Q: What does r²SCAN+rVV10 give for a 6-atom Co cluster on bare Si(100), with buckled dimers (p(2×2)) (lowest form found, unreacted with the surface) (remark: this method missed its lab check; an atom lies within the surface; a larger cell may hold a lower, longer shape; rests on an intact structure that is metastable against reacting with the surface; its magnetic state differs between methods)?
A: The splitting energy into 4-atom + 2-atom adsorbed clusters is 1.09 eV.